Calculations on the Pt8V (110) surface [#139] (thickness t = 11.7 Å) with WC yield a density of states within about 0.2 eV of the Fermi level of 1.091 states/eV per atom.
Calculations on Sr2AgZn [Amm2] with MS0 yield a density of states within about 0.2 eV of the Fermi level of 0.670 states/eV per atom and a mean Fermi velocity of 4.473 10⁵ m/s.